First-principles data

At the HSE06 + Boltzmann transport with a constant mean free path level, In3 Rh1 [#136] (DFT-r2SCAN optimised crystal structure) (remark: not checked against measurements) shows a relative resistivity change in a transverse magnetic field (orbital effect, averaged over three axes, B times mean free path of 100 T nm) of 2.5 %, a relative resistivity change in a transverse magnetic field (orbital effect, averaged over three axes, B times mean free path of 1000 T nm) of 85 %, a three-axis-averaged longitudinal orbital magnetoresistance at Bλ = 100 T·nm of 1.7 % and a three-axis-averaged longitudinal orbital magnetoresistance at Bλ = 1000 T·nm of 42 %.
At the LAK + Boltzmann transport with a constant mean free path level, rutile-type TaO₂ (DFT-r2SCAN optimised crystal structure) (remark: not checked against measurements; the lattice has imaginary phonons at 295 K in one or more functionals) shows a relative resistivity change in a transverse magnetic field (orbital effect, averaged over three axes, B times mean free path of 100 T nm) of 0.20 %, a relative resistivity change in a transverse magnetic field (orbital effect, averaged over three axes, B times mean free path of 1000 T nm) of 13 %, a three-axis-averaged longitudinal orbital magnetoresistance at Bλ = 100 T·nm of 0.15 % and a three-axis-averaged longitudinal orbital magnetoresistance at Bλ = 1000 T·nm of 7.0 %.